Computed values

With r2SCAN+rVV10, we obtain for Li5GeN3 (Imm2) an enthalpy of formation of -0.64 eV per atom.
Calculations on SrEuCo$_{4}$P$_{4}$ (P4/mmm) with r2SCAN meta-GGA yield an enthalpy of formation of -0.88 eV per atom.
In the lab, SmTaO4 (C2/c) shows a density of 8.55 g/cm³ (X-ray diffraction). Calculations on SmTaO$_{4}$ (P2/c) with r2SCAN meta-GGA yield a calculated density of 8.50 g cm⁻³ and an E$_{compound}$ − E$_{competing}$ phases of -67 meV per atom.
Calculations on Li4OI2 (P-6) with DFT (PBE) yield an enthalpy of formation of -1.39 eV per atom.
Calculations on KMg2Zn2P3 (R-3m) with LAK yield an enthalpy of formation of -0.69 eV per atom.
With r2SCAN meta-GGA, we obtain for BaPbHgF$_{6}$ (P$\bar{6}$) a volume of 15.1 Å3/atom.
Calculations on Zr2WO7 (P-1) with DFT (PBE) yield a net magnetization of 0.00 μ_B/atom.
Calculations on Np$_{2}$ScIr$_{3}$ (P6$_{3}$/mmc) with r2SCAN meta-GGA yield an enthalpy of formation of -0.79 eV per atom.